First-principles data

* spinel magnesium orthosilicate: r2SCAN0 total magnetic moment per atom 0.0 μB per atom
* cubic LaGdAl4 (F-43m): r2SCAN total magnetic moment per atom 1.3 μB per atom
* orthorhombic indium antimonate (InSbO4) (Cmmm): r2SCAN total magnetic moment per atom 0.0 μB per atom
* tetragonal Ni4Cu5 (I4/mmm): r2SCAN total magnetic moment per atom 0.0 μB per atom
* tetragonal BaZnGa3 (I4mm): r2SCAN total magnetic moment per atom 0.0 μB per atom
* Ag8ZnAl7O16 (P-3m1): r2SCANh total magnetic moment per atom 0.0 μB per atom
* monoclinic SnNbTe6 (C2/m): r2SCAN+rVV10 total magnetic moment per atom 0.0 μB per atom
* monoclinic Ba5In (C2/m): r2SCAN+rVV10 total magnetic moment per atom 0.0 μB per atom
* HfOsSi (Ima2): r2SCAN total magnetic moment per atom 0.0 μB per atom
* monoclinic MgGa2Te2Se2 (C2): r2SCAN+rVV10 total magnetic moment per atom 0.0 μB per atom
* rhombohedral Zr3N (R-3c): r2SCAN total magnetic moment per atom 0.0 μB per atom
* Al2VO5 (Cmcm): r2SCAN (remark: the magnetic order is undecided) total magnetic moment per atom 0.1 μB per atom
* cubic ScHf7O16 (Fm-3m): r2SCAN0 total magnetic moment per atom 0.0 μB per atom
* hexagonal Cu72AuSi23 (P-6m2): r2SCAN total magnetic moment per atom 0.0 μB per atom
* orthorhombic Ca3CdO4 (Cmmm): HSE06+D3 total magnetic moment per atom 0.0 μB per atom
* Tl2Ti3Sn(PO4)6 (R3): HSE06 total magnetic moment per atom 0.0 μB per atom
* Cu2HgSiTe3Se (Cm): r2SCANh total magnetic moment per atom 0.0 μB per atom
* monoclinic Ag24AsP7Se32 (Cm): r2SCANh total magnetic moment per atom 0.0 μB per atom
* Ba2Sn3S8 (C2/m): r2SCAN total magnetic moment per atom 0.0 μB per atom
* monoclinic In15Ge16TcTe48 (C2): r2SCAN+rVV10 (remark: the magnetic order is undecided) total magnetic moment per atom 0.0 μB per atom
* cubic Cs2SCl6 (Fm-3m): r2SCAN+rVV10 total magnetic moment per atom 0.0 μB per atom
* hexagonal Hf5CuSb3 (P63/mcm): r2SCAN total magnetic moment per atom 0.0 μB per atom
* tetragonal FeCrTeO6 (P-421m): r2SCAN+U total magnetic moment per atom 0.0 μB per atom
* hexagonal Sm3Hg5In (P63/mcm): r2SCAN (remark: 4f moments left out) total magnetic moment per atom 0.0 μB per atom
* orthorhombic Gd2Tl3Sn3 (Pmmm): r2SCAN total magnetic moment per atom 0.0 μB per atom
* Ca2Au17 (R-3m): r2SCAN+rVV10 total magnetic moment per atom 0.0 μB per atom
* rhombohedral KSbTe2 (R-3m): r2SCAN+rVV10 total magnetic moment per atom 0.0 μB per atom
* wurtz-stannite AgCd2GaS4: r2SCAN+rVV10 total magnetic moment per atom 0.0 μB per atom
* β-cadmium diphosphide: r2SCAN+rVV10 total magnetic moment per atom 0.0 μB per atom
* orthorhombic W2O4(PO4) (P212121): r2SCAN total magnetic moment per atom 0.0 μB per atom
* tetragonal YAg2 (I4/mmm): r2SCAN+rVV10 total magnetic moment per atom 0.0 μB per atom
* Li6Ag2Sn (R-3m): PBEsol total magnetic moment per atom 0.0 μB per atom